First-principles data

tetragonal intermetallic YSc$_2$Pd$_3$ (P4/mmm), pressurized to 2.5 GPa | rev-vdW-DF2 | N(E) within ~0.2 eV of E$_F$ 0.684 states/eV per atom
tetragonal molybdenum silicide (Mo$_2$Si) (I4/mcm) | r²SCAN | N(E) within ~0.2 eV of E$_F$ 0.700 states/eV per atom
tetragonal strontium platinum lithium antimonide (Sr$_2$Pt$_3$LiSb$_4$) (P-4m2) | HISS+SOC | N(E) within ~0.2 eV of E$_F$ 0.310 states/eV per atom
orthorhombic intermetallic Zr$_2$TiBi (Cmcm) | r²SCAN | N(E) within ~0.2 eV of E$_F$ 0.999 states/eV per atom
rhombohedral magnesium silver platinum silicide (MgAgPt$_3$Si) (R3m) | optB86b-vdW | N(E) within ~0.2 eV of E$_F$ 0.293 states/eV per atom
monoclinic WTlOCl$_4$ (C2/m) | rev-vdW-DF2 (remark: doubtful: a missing or small moment may come from starting with too little spin, or none) | N(E) within ~0.2 eV of E$_F$ 0.856 states/eV per atom
orthorhombic yttrium gallium aluminum silicide (Y$_2$GaAl$_4$Si) (Amm2), (001) plane strained biaxially by +1.5%, remaining dimensions unchanged | r2SCAN+SOC | N(E) within ~0.2 eV of E$_F$ 0.231 states/eV per atom
tetragonal strontium zinc gallium silicide (Sr$_2$Zn$_3$Ga$_4$Si) (P-4m2), biaxially strained by -0.8% in the (001) plane | r²SCAN (remark: doubtful) | N(E) within ~0.2 eV of E$_F$ 0.310 states/eV per atom | total energy per atom referenced to zero strain 1.132 meV/atom
cubic intermetallic HfPdNiAl (F-43m) | r²SCAN | N(E) within ~0.2 eV of E$_F$ 0.614 states/eV per atom | mean Fermi velocity ⟨v$_F$⟩ 4.395 10⁵ m/s | energy relative to the P-3m1 phase 32.54 meV/atom
rhombohedral intermetallic Au$_2$Pb$_5$ (R-3m) | optB88-vdW | N(E) within ~0.2 eV of E$_F$ 0.542 states/eV per atom
hexagonal intermetallic Hf$_6$PtAl$_2$ (P-62m), under uniaxial strain of +0.8% in the [1-100] direction | GGA-PBEsol | N(E) within ~0.2 eV of E$_F$ 0.866 states/eV per atom | total energy per atom referenced to zero strain 0.589 meV/atom | uniaxial stress (+ tensile, − compressive) 1.276 GPa
tetragonal intermetallic Mn$_3$CoGa$_4$ (P4/mmm) | r²SCAN (remark: doubtful) | N(E) within ~0.2 eV of E$_F$ 0.507 states/eV per atom | spin polarization near E$_F$ -25.23 % | maximum site-projected spin moment 3.429 μB
tetragonal palladium cadmium antimonide (Pd$_5$CdSb) (P4/mmm) | GGA-PBEsol | N(E) within ~0.2 eV of E$_F$ 0.374 states/eV per atom
Hf6SnBi2 (P-62m), +3% uniaxial strain along [0001], other dimensions held | r²SCAN | N(E) within ~0.2 eV of E$_F$ 0.358 states/eV per atom | total energy per atom referenced to zero strain 9.576 meV/atom | uniaxial stress (+ tensile, − compressive) 4.429 GPa
tetragonal titanium selenide (Ti$_5$Se$_4$) (I4/m), pressurized to 5 GPa | LDA+SOC | N(E) within ~0.2 eV of E$_F$ 0.705 states/eV per atom
V2RhNi (P4/mmm) | LDA | N(E) within ~0.2 eV of E$_F$ 1.166 states/eV per atom | mean Fermi velocity ⟨v$_F$⟩ 3.194 10⁵ m/s
tetragonal intermetallic ScAuAg (I4mm) | optB86b-vdW+SOC | N(E) within ~0.2 eV of E$_F$ 0.384 states/eV per atom
orthorhombic hafnium titanium gallium oxide (HfTi$_5$Ga$_2$O$_2$) (Amm2) | HSE12s | N(E) within ~0.2 eV of E$_F$ 0.452 states/eV per atom
trigonal intermetallic PtCu$_2$ (P-3m1) | BLYP | N(E) within ~0.2 eV of E$_F$ 0.382 states/eV per atom | mean Fermi velocity ⟨v$_F$⟩ 7.972 10⁵ m/s
tetragonal In$_4$SbSe$_3$ (I4/mmm), biaxially strained by -0.5% in the (001) plane | r²SCAN | N(E) within ~0.2 eV of E$_F$ 0.362 states/eV per atom | total energy per atom referenced to zero strain 0.426 meV/atom | half-trace of the in-plane stress tensor (compression negative) -0.499 GPa
Cr2GaC MAX phase (P63/mmc) | revTPSS | N(E) within ~0.2 eV of E$_F$ 0.774 states/eV per atom
ZrNi2Sb (P63/mmc) | PBEsol+SOC | N(E) within ~0.2 eV of E$_F$ 0.747 states/eV per atom
monoclinic intermetallic Co$_4$Cu$_5$Ni (P2/m), +1.6% [100] uniaxial strain, lateral dimensions fixed | r²SCAN | N(E) within ~0.2 eV of E$_F$ 0.652 states/eV per atom | spin polarization near E$_F$ -54.81 % | maximum site-projected spin moment 1.940 μB | total energy per atom referenced to zero strain 2.213 meV/atom | uniaxial stress (+ tensile, − compressive) 4.260 GPa
tetragonal In$_3$BSb$_4$ (P4/mmm) | MS-B86bl (remark: doubtful) | N(E) within ~0.2 eV of E$_F$ 0.494 states/eV per atom